Computed values

compound & symmetry & case & method & remark & binding energy E$_b$ of one inserted Cu atom [eV] & volume occupied by a single inserted Cu atom [Å³] & change in the cell's net magnetic moment due to a single copper interstitial [μB] \\
\hline
Ba2HoCu2CoO7 & Pmmm, No. 47 & Cu self-interstitial & r2SCAN+U & 4f moments left out & -1.28 & 30.4 & 1 \\
Ta4GaC3 & P63/mmc & interstitial Cu & r2SCAN meta-GGA & - & -0.94 & 7.6 & 0.00 \\
Zr$_3$C$_2$ & R-3m, No. 166 & interstitial Cu & r2SCAN meta-GGA & - & -1.06 & 14.7 & 0.00 \\
TiVC & I-42d & interstitial Cu & r2SCAN meta-GGA & - & -1.85 & 8.2 & 0.00 \\